First-principles data

monoclinic KNa(NO2)2 [C2/m], compare: mixture / PBEsol against the same mixture / energy in PBEsol above the mixture of its competing phases 32 meV per atom
YbRu2Si2 [I4/mmm] / PBEsol / calculated band gap 0.00 eV
trigonal trigermanium tetranitride [P31c] / r2SCAN / calculated Kane energy of the transition across the least direct gap 0.91 eV
tetragonal NaAl5Ge [P4/nmm] / r2SCAN+rVV10 / highest plasma frequency of any direction 7.77 eV / difference between the highest and the lowest plasma frequency 6.72 eV